Calculated properties

compound  method  remark  result
face-centered cubic Pt(100)/tetragonal Ni2B(101), lattice match 4  r²SCAN+rVV10  -  work of separation 4.63 J/m²; shortest distance across 2.08 Å; contact potential 0.798 eV
Fm-3m Au(111) on Pnnm InS(010)  r²SCAN+rVV10  this method failed a lab check: work of separation  work of separation 1.18 J/m²
marcasite-type NiSb2(010)/cubic HfRu(110), lattice match 2  r²SCAN+rVV10  -  work of separation 2.49 J/m²; shortest distance across 2.65 Å; contact potential 0.314 eV
P4/mmm FePt(100) on Cmc21 Gd3GaO6(110)  r²SCAN+rVV10  this method failed a lab check: work of separation  work of separation 1.68 J/m²
tetragonal K2PdCl4(201)/rhombohedral perovskite CsGeI3(11-20)  r²SCAN+rVV10  -  work of separation 0.198 J/m²; shortest distance across 2.86 Å; interface dipole -0.473 eV
orthorhombic Ir3Si4(100)/fcc Cu(111), lattice match 2  r²SCAN+rVV10  -  work of separation 3.18 J/m²; shortest distance across 2.22 Å; contact potential -0.0540 eV
cubic NiMnSb(110)/rhombohedral CdCN2(01-12)  r²SCAN+rVV10  this method failed a lab check: work of separation  work of separation 0.864 J/m²
cubic LaZn(100)/orthorhombic SiSe2(010)  r²SCAN+rVV10  this method failed a lab check: work of separation  work of separation 2.42 J/m²
cubic RbCl(100)/monoclinic La2SiO5(010)  r²SCAN+rVV10  -  work of separation 0.720 J/m²; shortest distance across 2.67 Å; interface dipole -1.15 eV
cubic LaRu2(100)/rhombohedral NiS(11-20)  r²SCAN+rVV10  -  work of separation 3.26 J/m²; shortest distance across 2.24 Å; contact potential -3.07 eV
P-4m2 Ga2AsP(112) [zincblende (110)] on I-42d CuGaSe2(110), fit 2  r²SCAN+rVV10  -  work of separation 1.45 J/m²; shortest distance across 2.21 Å; interface dipole -0.0703 eV
cubic TiN(100)/trigonal BaMg2Bi2(0001)  r²SCAN+rVV10  this method failed a lab check: work of separation  work of separation 0.743 J/m²